Formula & System & Method & Remark & Result \\
\hline
β-Si$_{3}$N$_{4}$ (0001) surface without adsorbates & Cl atom (bonded to Si, and to Si of the surface) of intact adsorbed SiMe3Cl, surface concentration Γ = 0.67 nm⁻² & r²SCAN+rVV10 & the surface is metastable, as it has a lower form; at best metastable, as a reacted form is lower & Cl–Si bond length 2.23 angstrom; d(Cl–Si_surf) 2.25 angstrom; height above the topmost non-hydrogen atom of the adsorbate-free surface 1.7 angstrom \\
unpassivated silicon (100) in the p(2×2) tilted-dimer structure & Cl atom (bonded to Si of the surface) of reacted SiMe2Cl2 (split into C2H6ClSi (on Si) and Cl (on Si)), surface concentration Γ = 0.85 nm⁻² & r²SCAN+rVV10 & other products may be lower & d(Cl–Si_surf) 2.09 angstrom; height above the topmost non-hydrogen atom of the adsorbate-free surface 1.6 angstrom \\